{"formula": "Sc2Se2Te", "sg": "R-3m", "xc": "DFT-LDA", "E_form [eV atom⁻¹]": -1.57}